{"formula": "a-Ga-Zn-O (cation ratio Ga:Zn = 1:2)", "case": "Zn atom (bonded to 4 O; 3.27 Å from the defect) at an O vacancy with one H 3.9 Å away (charge -1; as H on metal; the missing O was bonded to 4 Zn; the metals nearest to the vacant site are Zn at 1.6 Å, Zn at 1.8 Å, Zn at 1.9 Å, Zn at 2.1 Å and Zn at 2.9 Å)", "xc": "LAK on r2SCAN geometries", "remark": "such values missed their lab check; a learned potential made the glass; it may ionize in a larger cell; metals trap two of the electrons, and in HSE06 such forms are almost never as stable as charge +1", "quadrupole coupling C_Q of ⁶⁷Zn [MHz]": -7.9}